crystal & system & functional & remark & energy of the heaped or upright form less the flat-lying form [eV] \\
\hline
Cu4 cluster adsorbed on clean alpha-Al$_{2}$O$_{3}$(0001) & without surface reaction & rev-vdW-DF2 & the same calculation in r2SCAN+rVV10 missed its lab check; the flat form isn't level & 0.40 \\